Computed values

[r²SCAN on r²SCAN+rVV10 geometries] p(2×1)-O/Mo(110) (0.5 ML, threefold hollow), surface Mo atom (bonded to O and 10 Mo, and to O and C of the adsorbate; 1.1 Å below the adsorbate-free surface's top heavy atom) beside intact adsorbed W(CO)6, surface concentration Γ = 0.89 nm⁻² (remark: at best metastable, as a reacted form is lower): Q_Bader of Mo (ground state) = 0.66 e, final-state partial charge on Mo from Bader analysis, including the charge of the core hole = 0.21 e
[r2SCAN] Mo_Ta in a-Ta36Si14N50, mean across local environments, one per site (remark: a learned potential made the glass): Bader charge of Mo = 1.11 e, volume enclosed by the zero-flux surfaces around Mo = 12.8 Å3, Mo magnetic moment = 0.0 μ_B, shortest Mo–X distance (X = any atom) = 2.09 Å
[r²SCAN on r²SCAN+rVV10 geometries] HfO2(001) (monoclinic, hydroxylated, bridging OH at 7.6 nm⁻²), Mo atom (in ClMoO2; bonded to 2 O and Cl, and to 3 O of the surface) of the adsorbed product of the step O-H* + MoO2Cl2 → O-MoO2Cl* + HCl, surface concentration Γ = 0.95 nm⁻² (remark: the product may have lower forms): Q_Bader of Mo (ground state) = 2.68 e